r2SCAN predicts that LaIr3Pt2 in P6/mmm has a states at Fermi level with spin-orbit coupling of 0.75 per eV per atom and a cohesive energy with spin-orbit coupling of 6.11 eV/atom.

r²SCAN+rVV10 predicts that SbTe3 in C2/m has a states at Fermi level with spin-orbit coupling of 0.56 per eV per atom.